DFT results

optB88-vdW run on Ga2AlP2As in Cm, +1.6% uniaxial strain along [100], other dimensions held finished: theoretical band gap Eg = 1.15 eV
HSE06 run on CsF2O2 in No. 12, at the lattice parameters of RbO2F2 finished: theoretical band gap Eg = 0.00 eV
r2SCAN+D3(BJ) run on 2H-WS2 in P63/mmc, +1.5% biaxial strain in the (0001) plane finished: theoretical band gap Eg = 0.94 eV; vs observed: unstrained WS2 (P63/mmc): band gap 1.35 eV (indirect)
PBEsol run on Cu2NiSc3 in No. 65, (001)-plane biaxial strain: +3%, cell clamped out of plane finished: theoretical band gap Eg = 0.00 eV